formula, space group, system, functional, remark, result
V7Cr, I4/mmm, "(100) surface, 4.2 Å film", vdW-DF-C09, -, DOS near E_F (about ±0.2 eV) 1.635 states/eV per atom
Mg4Ga2N, "I41/amd, No. 141", -, revTPSS, -, DOS near E_F (about ±0.4 eV) 0.161 states/eV per atom
Hf2SnS5Se, -, 2D sheet, vdW-DF3-opt2, -, IP 6.48 eV
Nb4FeP, "P4/mcc, No. 124", "Mo_Nb defect, 1 out of 16", MACE-MPA-0 (machine-learned potential), -, energy of substitution 0.29 eV
InGaO3 II, -, "Cr_In defect, 1 out of 6", PBEsol+SOC, -, cell spin magnetic moment 2.999 μ_B; largest local magnetic moment (spin contribution) 2.824 μ_B; largest orbital moment magnitude on any atom 0.038 μ_B
Mg14CuAl, "P-6m2, No. 187", "neutral Vac_Mg defect (next to 2 Al and 10 Mg), 48-site supercell, all Δμ = 0 relative to the elemental phases", HSE06, doubtful: it includes the strain energy of another functional's geometry, E_f 0.86 eV
AuPd4Sn, "Pm, No. 6", -, r2SCAN, -, DOS near E_F (about ±0.4 eV) 0.451 states/eV per atom
rock-salt InAs, Fm-3m, "Si substituting for As, 1 in 16", PBEsol, -, DOS near E_F (about ±0.4 eV) 0.543 states/eV per atom
Ti4SnTe8, "R-3m, No. 166", "neutral N_i defect, 26-atom supercell", PBEsol+DMFT, -, largest lasting magnetic moment of any d shell in the paramagnetic regime 0.404 μ_B; largest unscreened (instantaneous) d-shell local moment 1.617 μ_B
BiSb5Se6Te3, "Cm, No. 8", "2D sheet, 1 ML", r2SCAN+D3(BJ), -, electron affinity 4.59 eV
Na2AgAsS4, "Pmn21, No. 31", -, revTPSS, doubtful: it includes the strain energy of another functional's geometry, enthalpy of formation -0.50 eV per atom
Mo3Te4, R-3, "Ag substituting for Mo, 1 in 12", r2SCAN, -, unit-cell edge length a 10.52 angstrom; c-axis length 11.74 angstrom; avg. dopant–NN distance (9 neighbors) 2.898 angstrom; volume change per atom -0.640 %